First-principles data

DFT-r2SCAN run on B2 ScCd in Pm-3m, at 1 GPa finished: B0 = 78 GPa
DFT-PBEsol run on Cu₂InAlO₄ (copper indium aluminum oxide) in R3̄m, +1% uniaxial strain along [0001] finished: volume per atom = 11.7 Å^3/atom
DFT-PBEsol run on LuRh₂ Laves phase finished: DOS within ~0.2 eV of EF = 0.583 states/eV per atom
PET-MAD-S 1.6+D3(BJ) (machine-learned potential) run on In₂Al₃N₅ (indium aluminum nitride) in R3m, +2% biaxial strain in the (0001) plane finished: volume per atom = 12.7 Å^3/atom
GLLB-SC run on SrPbSbI in R3m finished: effective mass of electrons = 0.34 m_0
PBE+D3(BJ) run on HfZrSe₄ (hafnium zirconium selenide) in C2/m, +1% biaxial strain in the (100) plane finished: unit cell dimension a = 13.71 Å, b-axis lattice constant = 3.769 Å, c = 6.516 Å, ρ = 6.559 g/cm^3, mean nearest-neighbour (NN) spacing = 2.679 Å, shortest Hf–neighbor distance in the first coordination shell = 2.674 Å
DFT-PBE run on FeCoB2 in P21/m, -0.8% biaxial strain in the (001) plane finished: volume per atom = 7.8 Å^3/atom
SevenNet-0 (machine-learned potential) run on HfSn₂STe₄Se, free-standing 2D crystal (remark: doubtful: it relaxed to a cell whose proportions differ from the given one's by over 8%) finished: formation energy = -0.51 eV atom⁻¹